We ran r2SCAN on r2SCAN+rVV10 geometries on an M-phase (P21/c) ZrO₂ (111) film with 5 layers of metal ions and vacuum on both sides (2x1 slab supercell without adsorbates) (remark: not checked against measurements) and found that its E_surf (mean of both faces) is 1.3 J/m2, its ΔE vs. bulk monoclinic (P21/c) is 413.2 meV per cation and its unsigned vacuum potential jump ΔV_vac between opposite faces is 0.00 eV.

When Al₄Ca (space group #139) is calculated with RPBE (remark: not checked against measurements), the ballistic-limit conductance per cross-sectional area, current crossing the (001) plane is 0.255 ×10¹⁵ S/m², the ballistic-limit conductance per cross-sectional area, current crossing the (100) plane is 0.467 ×10¹⁵ S/m², the ballistic-limit conductance per cross-sectional area, current crossing the (110) plane is 0.471 ×10¹⁵ S/m², the ballistic-limit conductance per cross-sectional area, current crossing the (101) plane is 0.445 ×10¹⁵ S/m², the ballistic-limit conductance per cross-sectional area, current crossing the (111) plane is 0.459 ×10¹⁵ S/m² and the ⟨G/A⟩ in the ballistic limit, averaged over all plane normals is 0.406 ×10¹⁵ S/m².